First-principles data

Task: estimate the r2SCAN+rVV10 result for Li2InAlSe4 (Pc).
Answer: mean atomic volume 24.4 Å³ per atom

Q: What does r2SCAN+U give for MoYO3 (R3c, rhombohedral)?
A: The mean atomic volume is 13.0 Å³ per atom.

Task: estimate the HSE result for NbTe2IBr5 (P-1, triclinic).
Answer: calculated direct band gap 0.58 eV

Task: estimate the GGA-PBE result for barium monoferrite (Fe2BaS4) (I4/m, tetragonal).
Answer: calculated density 4.04 g/cm^3, energy relative to the most stable decomposition products 21 meV per atom and atomization energy per atom 4.39 eV atom⁻¹

Q: What does r²SCAN give for NiUAs2 (P4/nmm, tetragonal)?
A: The mean atomic volume is 18.3 Å³ per atom.

Task: estimate the GGA-PBE result for VTa4Si3 (I4/mcm, tetragonal) (no spin).
Answer: calculated density 11.61 g/cm^3, atomization energy per atom 7.05 eV atom⁻¹ and DOS at E_F 0.46 per eV per atom

Q: What does r2SCAN+rVV10 give for LiFeTe2 (I-42d)?
A: The maximum atomic magnetic moment μ_max is 3.45 μB, the magnetization is 0.00 T and the energy gain of the FM state over the most stable alternative spin configuration is -416 meV per magnetic atom.

Q: What does r²SCAN give for FeCsGeO4 (C2, monoclinic)?
A: The net spin moment is 0.00 μ_B/atom.

Task: estimate the r²SCAN result for LiIrGe4 (I4/mcm).
Answer: shear elastic modulus 85 GPa and Young's modulus 199 GPa

Task: estimate the GGA-PBE result for OsSr2O6 (Fm-3m, cubic).
Answer: calculated band gap 0.88 eV

Task: estimate the r²SCAN result for VPb2O3F3 (Cm, monoclinic).
Answer: heat of formation -2.42 eV atom⁻¹

Q: What does r²SCAN give for Pb2Rh3Gd (P-3m1, trigonal)?
A: The mean atomic volume is 19.2 Å³ per atom.

Task: estimate the r2SCAN+rVV10 result for TaTiTe4 (P6_3/mmc, hexagonal).
Answer: heat of formation -0.61 eV atom⁻¹

Task: estimate the HSE result for ZnSrCl4 (I4_1/a, tetragonal).
Answer: calculated band gap 5.98 eV

Task: estimate the r²SCAN result for SnBi2 (R-3m).
Answer: calculated density 8.01 g/cm^3, energy relative to the most stable decomposition products 36 meV per atom, atomization energy per atom 2.57 eV atom⁻¹ and DOS at E_F 0.12 per eV per atom

Task: estimate the GGA-PBE result for PbF2 (P63/mmc).
Answer: calculated band gap 3.86 eV
As measured, PbF2 (phase not stated) has a band gap of 5.8 eV (300 K).